crystal, case, theory, transition-state interatomic distance of the Ge–Ge bond made in the reaction [Å], d(Cl–Ge) at the TS (bond formed) [Å], "R(Ge-Cl) in the transition-state geometry, bond broken [Å]", lower bound on the imaginary vibrational wavenumber of the transition state [cm^-1]
otherwise H-terminated Ge(001)-(2×1), "reaction GeH3Cl(g) → GeH3* + Cl* (dissociative adsorption) at the two atoms of one dimer (bare Ge and bare Ge), 2.56 nm² slab cell", r2SCAN+rVV10, 3.04, 2.41, 2.41, 155